We ran PBE0-D3(BJ)//ωB97X-D3(BJ) on the gas-phase dissociative electron attachment e⁻ + Co(PF3)2 → Co(PF3) + PF3⁻ (remark: not checked against measurements; the double hybrid and the other functionals disagree) and found that its thermochemical onset at 0 K is 1.71 eV.
When the gas-phase dissociative ionization e⁻ + Zr(NMe2)2(OH)2 → Zr(NMe2)(OH)2 + NMe2⁺ + 2 e⁻ is calculated with r²SCAN-D4//ωB97X-D3(BJ) (remark: not checked against measurements; a ground state's spin is unsure; the ion is taken intact, though it has a lower isomer), the thermochemical onset at 0 K is 12.03 eV.
When the gas-phase dissociative electron attachment e⁻ + MoCpBr → MoBr⁻ + Cp is calculated with CCSD(T)//ωB97X-D3(BJ) (remark: not checked against measurements), the thermochemical onset at 0 K is 2.63 eV.
We ran ωB97M-V//ωB97X-D3(BJ) on the gas-phase dissociative electron attachment e⁻ + IrCl(NH2) → Ir(NH2)⁻ + Cl (remark: not checked against measurements; a ground state's spin is unsure) and found that its thermochemical onset at 0 K is 2.98 eV.